Simulation summary

Crystal & Space group & Case & Method & Remark & Result & experiment \\
\hline
Pb3SnTe4 & C2/m & -0.5% biaxial strain in the (001) plane & DFT (r2SCAN) & - & longest Te bond length in the first coordination shell 3.276 angstrom; εzz (z normal to the (001) plane) 0.327 % & - \\
Hg1 Pb1 Sn2 Te4 & Imma & Imma ordered phase, 62% dissimilar pairs & PET-OMat-S (machine-learned potential) & - & bulk modulus K 39 GPa & - \\
Ba2 F6 Mg1 & I4/mmm & - & TASK & doubtful & reciprocal of the direction-averaged inverse hole effective mass 2.987 m_0 & - \\
L12 FePd3 & Pm-3m & - & DFT-PBEsol & - & net spin moment 1.08 μB/atom & saturation moment per atom 0.975 μB (Cu3Au type (L1_2)) \\
As1 O6 Sb1 U1 & - & 2D sheet & r2SCAN+D3(BJ)+SOC & doubtful & EA 4.39 eV & - \\
Nb1 Ni1 & P4/mmm & - & DFT-PBEsol & - & D(E) averaged from about 0.2 eV below to about 0.2 eV above EF 0.918 states/eV per atom; mean Fermi speed 4.376 10⁵ m/s & - \\
Br3 S1 & Cm & - & GLLB-SC & doubtful & reciprocal of the direction-averaged inverse hole effective mass 3.777 m_0 & - \\
Al3 As3 In3 P2 Sb1 & Pmm2 & - & DFT (r2SCAN) & - & cell volume per atom 25.6 Å^3/atom & - \\